reaction VCl$_{4}$(g) + SiH$_{2}$Cl$_{2}$(g) → V(SiHCl$_{2}$)Cl$_{3}$(g) + HCl(g); ωB97X-D3(BJ); internuclear separation of the reacting V–Cl bond in the first reactant 2.12 Å; Mayer bond order (MBO) of the reactive V–Cl bond in the first reactant 1.20; Hirshfeld charge of V in the first reactant 0.34 e; H–Si interatomic distance for the bond undergoing reaction in the second reactant 1.47 Å; Mayer bond order of the reacting H-Si bond in the second reactant 0.94